DFT results

At the ωB97M-V/SMD//B3LYP-D4 with 12 explicit outer waters level, [Te(C2HO4)(OH)3(H2O)2] in water (octahedral, singlet, ligand bound by 1 carboxyl O, protonated at carboxyl O; ligand, in any protonation state: oxalate) shows a total intrinsic atomic orbital (IAO) charge on the outer waters of 0.15 e.

According to ωB97M-V/SMD//B3LYP-D4 with 12 explicit outer waters, aqueous [Cr(NH2OH)2(H2O)4]³⁺ (octahedral, quartet, ligand bound by 2 O on N, protonated at amine N ×2; ligand, in any protonation state: hydroxylamine) has a total intrinsic atomic orbital (IAO) charge on the outer waters of 0.70 e.

According to ωB97M-V/SMD//B3LYP-D4 with 12 explicit outer waters, aqueous [Ga(C5H7NO4)(H2O)3]⁺ (octahedral, singlet, ligand bound by 1 amine N and 2 carboxyl O; ligand, in any protonation state: L-glutamate) has a total intrinsic atomic orbital (IAO) charge on the outer waters of 0.28 e.

According to ωB97M-V/SMD//B3LYP-D4 with 12 explicit outer waters, the aqueous species Pd(C2H7NO)2²⁺ (square planar, singlet, ligand bound by 2 alcohol OH and 2 amine N, protonated at coordinated alcohol O ×2; ligand, in any protonation state: ethanolamine) has a total intrinsic atomic orbital (IAO) charge on the outer waters of 0.38 e.

At the ωB97M-V/SMD//B3LYP-D4 with 12 explicit outer waters level, aqueous-phase [Cu(NH2OH)3]+ (trigonal planar, singlet, ligand bound by 3 amine N, protonated at O on N ×3; ligand, in any protonation state: hydroxylamine) (remark: a species may have a lower form) shows a total intrinsic atomic orbital (IAO) charge on the outer waters of 0.11 e.

At the ωB97M-V/SMD//B3LYP-D4 with 12 explicit outer waters level, the aqueous species MoO2(C7H4O3)(OH)(H2O)⁻ (octahedral, singlet, ligand bound by 1 carboxyl O and 1 phenolic O; ligand, in any protonation state: salicylate) shows a total intrinsic atomic orbital (IAO) charge on the outer waters of -0.10 e.

At the ωB97M-V/SMD//B3LYP-D4 with 12 explicit outer waters level, aqueous [Sn(C3H2O4)(OH)]⁻ (trigonal pyramidal, singlet, ligand bound by 2 carboxyl O; ligand, in any protonation state: malonate) shows a total intrinsic atomic orbital (IAO) charge on the outer waters of -0.38 e.

At the ωB97M-V/SMD//B3LYP-D4 with 12 explicit outer waters level, aqueous-phase [Ru(C2HO4)(H2O)5]+ (octahedral, singlet, ligand bound by 1 carboxyl O, protonated at carboxyl O; ligand, in any protonation state: oxalate) shows a total intrinsic atomic orbital (IAO) charge on the outer waters of 0.37 e.

According to ωB97M-V/SMD//B3LYP-D4 with 12 explicit outer waters, aqueous [WO3(C6H4NO2)(OH)]²⁻ (octahedral, singlet, ligand bound by 1 carboxyl O and 1 ring N; ligand, in any protonation state: picolinate) has a total intrinsic atomic orbital (IAO) charge on the outer waters of -0.59 e.

At the ωB97M-V/SMD//B3LYP-D4 with 12 explicit outer waters level, the aqueous species Sr(C2H5O7P2)(H2O)7⁻ (dodecahedral, singlet, ligand bound by 1 phosphoryl O, protonated at alcohol O and phosphoryl O; ligand, in any protonation state: 1-hydroxyethane-1,1-diphosphonate) shows a total intrinsic atomic orbital (IAO) charge on the outer waters of -0.26 e.

At the ωB97M-V/SMD//B3LYP-D4 with 12 explicit outer waters level, the aqueous species WOF(OH)4²⁻ (octahedral, doublet) shows a total intrinsic atomic orbital (IAO) charge on the outer waters of -0.61 e.

According to ωB97M-V/SMD//B3LYP-D4 with 12 explicit outer waters, aqueous [TeO2F2]²⁻ (seesaw, singlet) has a total intrinsic atomic orbital (IAO) charge on the outer waters of -0.59 e.